DFT results

Lu2Ni2GeSi [P-6m2, no. 187] was studied in PET-OMat-S (machine-learned potential), where its energy of formation equals -0.8 eV per atom. Within DFT-HSE06, K2NaIrH6 [Fm-3m, no. 225] (+1.6% biaxial strain in the (110) plane, other dimensions held) is found to have a computed smallest direct gap of 3.795 eV.